When Al(iPr-amd)Cl2 adsorbed on Al-terminated Ni2Al3(10-11) (iPr-amd: N,N'-diisopropylacetamidinate) is calculated with rev-vdW-DF2 (remark: some starts fell apart, so it may be short-lived), the ΔE$_{ZPE}$ upon adsorption is -0.03 eV, the net adsorbate charge (Bader partitioning of the electron density) is -1.77 e, the adsorbate-induced work function change, one adsorbate per 1.93 nm² is -0.07 eV and the highest unscaled harmonic adsorbate frequency ω$_{max}$ is 3063 cm⁻¹.

We ran rev-vdW-DF2 on PF$_3$ on Al-terminated NiAl(100) and found that its ΔE$_{ZPE}$ upon adsorption is -0.02 eV, its net adsorbate charge (Bader partitioning of the electron density) is -1.85 e, its adsorbate-induced work function change, one adsorbate per 1.0 nm² is 0.37 eV and its highest unscaled harmonic adsorbate frequency ω$_{max}$ is 735 cm⁻¹.

We ran rev-vdW-DF2 on the Ti(C$_6$H$_6$)$_2$ adsorbate on a Si/Ti-terminated (131) slab of C54-type TiSi$_2$ (bulk axes a < b < c) and found that its ΔE$_{ZPE}$ upon adsorption is 0.02 eV, its net adsorbate charge (Bader partitioning of the electron density) is 0.01 e, its adsorbate-induced work function change, one adsorbate per 1.84 nm² is -0.91 eV and its highest unscaled harmonic adsorbate frequency ω$_{max}$ is 3128 cm⁻¹.